Calculated properties

BiInAg9Au in Pm, no. 6; vdW-DF-cx; heat of formation: 0.01 eV/atom
CoCdO2 in P4/mmm, no. 123; PBE (remark: not the ground state); heat of formation: -0.61 eV/atom
GeSnPSb in R3m, no. 160; PET-MAD-S 1.6 (machine-learned potential) (remark: doubtful: it includes the strain energy of another functional's geometry); heat of formation: 0.22 eV/atom
Al3Ge in P63/mmc; PBE; heat of formation: 0.11 eV/atom